Computed values

Al5PdY (P4/mmm), -0.5% uniaxial strain along [100] by v2-sregTM → DOS near E_F (about ±0.2 eV) 0.311 states/eV per atom
SnMoS2Se2 (C2/m) by LDA → DOS near E_F (about ±0.2 eV) 0.498 states/eV per atom
InRh2Mn (P4/mmm), +1% biaxial strain in the (001) plane by PBEsol → DOS near E_F (about ±0.2 eV) 0.687 states/eV per atom, average Fermi velocity 2.323 10⁵ m/s, spin polarization near the Fermi level 71.89 %, largest local spin magnetic moment μ_spin 3.578 μB, strain energy per atom 2.310 meV per atom, mean in-plane stress σ_∥ (positive = tensile) 2.293 GPa
Ni7Mn (Im-3m), on the lattice of MnFe7 by PBEsol → DOS near E_F (about ±0.2 eV) 1.534 states/eV per atom, spin polarization near the Fermi level -48.36 %, largest local spin magnetic moment μ_spin 3.246 μB
Au4In (Imma) by TASK → DOS near E_F (about ±0.2 eV) 0.284 states/eV per atom
HfBaSe3 (P63/mmc), on the lattice of BaTiSe3 by optPBE-vdW (remark: doubtful) → DOS near E_F (about ±0.2 eV) 0.239 states/eV per atom
ZnPbGe4N2 (P-6m2) by optB88-vdW → DOS near E_F (about ±0.2 eV) 0.374 states/eV per atom
CdAlNi4Ca4 (Pmmm) by AM05 (remark: doubtful) → DOS near E_F (about ±0.2 eV) 0.489 states/eV per atom